## CuPt2SrSi2 [P-3m1, no. 164], Ge_Si center, 1 out of 8
r²SCAN+SOC results
density of states within about 0.4 eV of the Fermi energy: 0.328 states/eV per atom

## CdMgSTe [I212121, no. 24], Vac_S[0] center, supercell size: 32 atoms
r²SCAN results
average outward relaxation of the first-neighbor shell around the defect: 0.495 angstrom
maximum host-atom displacement: 1.789 angstrom

## InGaAl6P4As4 [Imm2]
MS-PBEl results
electron effective mass: 0.33 m_e

## Ti2Pt2GaSb [I-42d], (110) surface, 4.3 Å film
WC results
remark: doubtful: it includes the strain energy of another functional's geometry
γ_surf: 1.80 J/m²